DFT results

compound & symmetry & case & method & result \\
\hline
tetragonal FePd$_3$Pt$_4$ & P4/mmm & cell parameters taken from Mn$_3$FePt$_4$ & r2SCAN meta-GGA & bulk elastic modulus 226 GPa \\
Co2Ag & I4/mcm & - & MACE-MPA-0 (machine-learned potential) & lowest optical phonon frequency at Γ (imaginary shown as negative) -104.1 cm⁻¹ \\